Calculated properties

## SrZn(OH)₄·H₂O in P1̄
r2SCAN meta-GGA results
high-frequency dielectric constant ε∞: 2.53
ionic permittivity: 3.68
refractive index: 1.59
birefringence magnitude: 0.023
sub-gap reflectivity R: 0.052
electronic polarisability: 10.5 Å³ per formula unit